Computed values

According to DFT-PBEsol, ordered CsSn$_{0.5}$Si$_{0.5}$O$_{2}$ in P$\bar{3}$m1, no. 164 (in the unit cell of Cs$_{2}$PbSiO$_{4}$) has a mean nearest-neighbour distance of 2.412 Å and a mean bond length between the Sn site and its 6 nearest neighbours of 2.262 Å. At the DFT-PBE level, a sheet of AgInI2 shows a mean nearest-neighbour distance of 2.958 Å, a geometric thickness (center to center of the outermost atoms) of 5.398 Å, a cell length a of 4.593 Å, a cell length b of 9.337 Å and a mean bond length between the In site and its 8 nearest neighbours of 3.588 Å. According to DFT-PBEsol, Cd$_{3}$SnTe$_{4}$ in R3m, no. 160 (in the unit cell of SnGe$_{3}$Te$_{4}$) has a mean nearest-neighbour distance of 3.024 Å and a mean bond length between the Cd site and its 6 nearest neighbours of 3.025 Å. According to DFT-PBEsol, 4H-CSi (shear strain of +2.4% between the [11$\bar{2}$0] and [1$\bar{1}$00] directions) has a mean nearest-neighbour distance of 1.878 Å, a d$_{min}$(C–first shell) of 1.877 Å and a distance from carbon to the furthest atom in its first coordination sphere of 1.896 Å. At the DFT-PBE level, K2ReCl6 in Fm-3m (on the lattice of K2ReBr6) shows a mean nearest-neighbour distance of 2.692 Å and a mean first-shell distance at the Cl site of 2.383 Å. According to DFT-PBE, Ga$_{2}$S$_{3}$ in Cc, no. 9 (in the unit cell of Ga$_{2}$Se$_{3}$) has a mean nearest-neighbour distance of 2.318 Å and a mean first-shell distance at the S site of 2.375 Å. According to DFT (r2SCAN), LaTiO2Se in P4/mmm (on the lattice of LaTiO2S) has a mean nearest-neighbour distance of 2.238 Å and a mean bond length between the Se site and its 2 nearest neighbours of 2.383 Å. At the DFT-PBE level, CdSnSSe in P4/mmm (on the lattice of PbSnSSe) shows a mean nearest-neighbour distance of 3.012 Å and a mean bond length between the Cd site and its 6 nearest neighbours of 3.023 Å. According to r²SCAN+rVV10, Bi$_{3}$GeScSe$_{7}$ in P3m1, no. 156 (shear strain of +5.4% between the [0001] and [11$\bar{2}$0] directions) has a mean nearest-neighbour distance of 2.787 Å, a d$_{min}$(Ge–first shell) of 2.789 Å and a distance from germanium to the furthest atom in its first coordination sphere of 2.849 Å. At the DFT-PBEsol level, half-Heusler ErNiSb in F$\bar{4}$3m, no. 216 (biaxially strained by -2.25% in the (001) plane, cell otherwise fixed) shows a mean nearest-neighbour distance of 2.669 Å, a d$_{min}$(Sb–first shell) of 2.669 Å and a distance from antimony to the furthest atom in its first coordination sphere of 2.669 Å. At the DFT-PBEsol level, Cd$_{2}$MgSeTe$_{2}$ in P3m1, no. 156 (-2.4% axial strain along [1$\bar{1}$00] at fixed cross-section) shows a mean nearest-neighbour distance of 2.691 Å and a distance from selenium to the furthest atom in its first coordination sphere of 2.632 Å. According to DFT-PBEsol, Re$_{2}$Zn in I4/mmm, no. 139 (in the unit cell of Re$_{2}$Al) has a mean nearest-neighbour distance of 2.595 Å and a mean bond length between the Zn site and its 14 nearest neighbours of 2.830 Å.